At the r2SCAN-D4//ωB97X-D3(BJ) level, the gas-phase dissociation tBuCHO → (CH3)2CCHO + CH3 (parent molecule: 2,2-dimethylpropanal) (remark: not checked against measurements) shows a bond dissociation energy at 0 K of 2.70 eV.

At the CCSD(T)//ωB97X-D3(BJ) level, the gas-phase dissociation Sc(OH)3 → Sc(OH)2 + OH (remark: not checked against measurements) shows a bond dissociation energy at 0 K of 5.56 eV.

At the r2SCAN-D4//ωB97X-D3(BJ) level, the removal of H2O from gaseous GaH3(OH2) to leave GaH3 (remark: not checked against measurements) shows a bond dissociation energy at 0 K of 0.52 eV.

According to ωB97M-V//ωB97X-D3(BJ), gas-phase TiCl(OH)3 fragmenting into Ti(OH)3 and atomic chlorine (remark: not checked against measurements) has a bond dissociation energy at 0 K of 4.06 eV.